Computed values

With HSE06 (relaxed in HSE06), we obtain for hydrogen interstitial in a-InGaZnO₄ (averaged over sites) (remark: a learned potential made the glass; not checked against measurements; only 19 of 64 sites gave a value; in r2SCAN it would probably ionise first at some sites; a larger cell would probably lower r2SCAN's barrier at most sites) a min. single-hop energy barrier for hydroxyl formation from H bound to metal, charge state -1 of 1.26 eV.
With DD-PBE0, we obtain for an O vacancy holding two H in amorphous In-Ga oxide (In:Ga = 1:2) (averaged over sites) (remark: a learned potential made the glass; not checked against measurements) a minimum single-hop migration barrier of H among metal sites, q = 0 of 0.95 eV.
Calculations on H_i defect in amorphous In-Zn oxide, cation ratio In:Zn = 1:1 (averaged over sites) with DD-PBE0 (remark: a learned potential made the glass; not checked against measurements; in r2SCAN it would probably ionise first at some sites; a larger cell would probably lower r2SCAN's barrier at some sites) yield a minimum single-hop migration barrier of H among metal sites, q = -1 of 0.81 eV.
Calculations on H_i defect in amorphous In-Zn oxide, cation ratio In:Zn = 1:2 (mean over 5 sites in a 1 In + 2 Zn environment) with HSE06 (remark: a learned potential made the glass; not checked against measurements; in r2SCAN it would probably ionise first at some sites; a larger cell would probably lower r2SCAN's barrier at some sites) yield a minimum single-hop migration barrier of H among metal sites, q = -1 of 0.87 eV.
With HSE06, we obtain for the V_O+H complex in a-InZnO with In:Zn = 1:3 (mean over 4 sites in a 2 In + 2 Zn environment) (remark: a learned potential made the glass; not checked against measurements; in r2SCAN it would probably ionise first at some sites) a min. single-hop energy barrier for hydroxyl formation from H bound to metal, charge state +1 of 1.23 eV.
Calculations on an O vacancy holding two H in amorphous Ga-Zn oxide (Ga:Zn = 1:2) (averaged over sites) with HISS (remark: a learned potential made the glass; not checked against measurements) yield a minimum single-hop migration barrier of H among metal sites, q = 0 of 0.71 eV, a lowest single-step Ea (2 M–H → M–H + O–H, q = 0) of 1.75 eV and a minimum single-hop activation energy for 2 M–H → H₂ (q = 0) of 1.76 eV.
With HSE06, we obtain for an O vacancy in amorphous In2O3 (mean over 13 sites with 4 In around the O site) (remark: a learned potential made the glass; not checked against measurements) a lowest single-hop barrier, charge +2, vacancy moving of 0.54 eV.
Calculations on an interstitial H2 molecule in amorphous In-Ga-Zn oxide (In:Ga:Zn = 1:3:2) (mean over sites beside voids) with HSE06 (relaxed in HSE06) (remark: a learned potential made the glass; not checked against measurements) yield a lowest reaction barrier for forming a metal–hydrogen bond and a hydroxyl from H₂ in a single step at charge 0 of 0.81 eV and a lowest single-hop migration barrier of H₂ in charge state 0 of 0.95 eV.
With DD-PBE0, we obtain for V_O in amorphous In-Ga-O (In:Ga = 2:1 at. ratio) (averaged over sites) (remark: a learned potential made the glass; not checked against measurements) a lowest single-hop barrier, charge +2, vacancy moving of 0.55 eV.
With HSE06, we obtain for oxygen vacancy in amorphous indium–gallium–zinc oxide (In:Ga:Zn atomic ratio 1:1:2) (averaged over 5 O sites, each coordinated by 1 In, 1 Ga and 2 Zn) (remark: a learned potential made the glass; not checked against measurements) a lowest single-hop barrier, charge +2, vacancy moving of 0.71 eV.
With HISS, we obtain for H interstitial in amorphous In-Ga-Zn-O (In:Ga:Zn = 4:2:3) (averaged over sites) (remark: a learned potential made the glass; not checked against measurements; in r2SCAN it would probably ionise first at some sites) a minimum single-hop migration barrier of H among metal sites, q = -1 of 0.85 eV.
With DD-PBE0, we obtain for oxygen vacancy in amorphous indium–gallium–zinc oxide (In:Ga:Zn atomic ratio 2:1:1) (averaged over sites) (remark: a learned potential made the glass; not checked against measurements) a lowest single-hop barrier, charge +2, vacancy moving of 0.64 eV.
Calculations on oxygen vacancy in amorphous indium–gallium–zinc oxide (In:Ga:Zn atomic ratio 2:1:3) (averaged over sites) with HISS (remark: a learned potential made the glass; not checked against measurements) yield a lowest single-hop barrier, charge +2, vacancy moving of 0.60 eV.
Calculations on V_OH defect (one H inside an O vacancy) in a-In-Ga-Zn-O with In:Ga:Zn = 1:4:1 (averaged over sites) with HISS (remark: a learned potential made the glass; not checked against measurements) yield a min. single-hop energy barrier for hydroxyl formation from H bound to metal, charge state +1 of 1.53 eV and a minimum single-hop migration barrier of H among metal sites, q = +1 of 2.12 eV.
Calculations on interstitial H in amorphous In-Ga-Zn oxide (In:Ga:Zn = 5:1:6) (mean over sites) with HISS (remark: a learned potential made the glass; not checked against measurements; only 8 of 28 sites gave a value; in r2SCAN it would probably ionise first at some sites; a larger cell would probably lower r2SCAN's barrier at most sites) yield a min. single-hop energy barrier for hydroxyl formation from H bound to metal, charge state -1 of 1.38 eV.
Calculations on an O vacancy holding one H in amorphous In-Ga-Zn oxide (In:Ga:Zn = 3:1:2) (mean over sites) with HSE06 (remark: a learned potential made the glass; not checked against measurements; in r2SCAN it would probably ionise first at some sites) yield a min. single-hop energy barrier for hydroxyl formation from H bound to metal, charge state +1 of 1.26 eV and a minimum single-hop migration barrier of H among metal sites, q = +1 of 1.55 eV.
With HSE06, we obtain for oxygen vacancy in amorphous indium–gallium–zinc oxide (In:Ga:Zn atomic ratio 3:1:1) (averaged over 3 O sites, each coordinated by 2 In, 1 Ga and 1 Zn) (remark: a learned potential made the glass; not checked against measurements) a lowest single-hop barrier, charge +2, vacancy moving of 0.89 eV.
With DD-PBE0, we obtain for H interstitial in amorphous In-Ga-Zn-O (In:Ga:Zn = 2:3:1) (averaged over sites) (remark: a learned potential made the glass; not checked against measurements) a lowest barrier for a single proton hop to another O in the +1 charge state of 0.66 eV.
With HISS, we obtain for H interstitial in amorphous In-Ga-Zn-O (In:Ga:Zn = 4:1:1) (averaged over sites) (remark: a learned potential made the glass; not checked against measurements; only 5 of 28 sites gave a value; in r2SCAN it would probably ionise first at most sites; a larger cell would probably lower r2SCAN's barrier at most sites) a min. single-hop energy barrier for hydroxyl formation from H bound to metal, charge state -1 of 1.38 eV.
With r2SCAN, we obtain for V_O in amorphous In-Ga-O (In:Ga = 3:1 at. ratio) (averaged over sites) (remark: a learned potential made the glass; not checked against measurements) a lowest single-hop barrier, charge +2, vacancy moving of 0.48 eV.
With HSE06 (relaxed in HSE06), we obtain for H interstitial in amorphous In-Ga-Zn-O (In:Ga:Zn = 1:3:6) (averaged over sites) (remark: a learned potential made the glass; not checked against measurements; in r2SCAN it would probably ionise first at some sites) a minimum single-hop migration barrier of H among metal sites, q = -1 of 0.77 eV.